Calculated properties

Compound & Symmetry & Case & Functional & Cell volume per atom [Å³/atom] \\
\hline
Hf3ZrSn2 & P-4m2 & -1.5% biaxial strain in the (001) plane & SCAN+rVV10 & 21 \\